Computed values

GGA-PBEsol run on InAlPSb in P3m1, (11-20) surface, 6.3 Å film finished: calculated band-gap energy = 0.6 eV
PET-MAD-S 1.6 (machine-learned potential) run on Au3 Cu1 Hf2 in P4mm finished: bulk elastic modulus = 146 GPa